Calculated properties

4H-SiC, vacancy–N complex (V_Si–N_C), 4H polytype, charge -1, spin 1, on the hexagonal site of C and the quasi-cubic site of Si, about Cs symmetry, nucleus: C with 3 Si at 1.82 to 1.84 Å, with the most spin, mean of 2 alike; DFT-HSE06; ¹³C hyperfine A-tensor eigenvalue closest to zero 35.7 MHz; middle principal component of the carbon-13 HFC tensor (ordered by magnitude) 36.4 MHz; principal ¹³C hyperfine coupling constant of largest magnitude 108 MHz; part of the ¹³C hyperfine constant a_iso due to core-electron spin polarization -27.6 MHz